Computed values

Compound	Space group	Case	Method	Result
Mo2C	Pbcn	rhenium diffusion via vacancies, substituting for Mo, with an Mo vacancy partner, cell setting a < c < b	DFT (r2SCAN)	QTAIM (Bader) net atomic charge of Re at the saddle point 0.50 e; μ(Re) at the transition state 0.31 μB; relaxation volume at the saddle point -2.4 Å^3; closest Re-C contact in the saddle-point configuration 2.03 angstrom; closest Re-Mo contact in the saddle-point configuration 2.51 angstrom
Mo2N	I41/amd	Re migration by the interstitial mechanism	DFT (r2SCAN)	Bader charge of Re in the lowest-energy configuration -0.43 e; μ(Re) in the lowest-energy state 0 μB; relaxation volume Ω_rel of the lowest-energy state 23.4 Å^3; shortest Re-N distance in the lowest-energy state 2.13 angstrom; shortest Re-Mo distance in the lowest-energy state 2.30 angstrom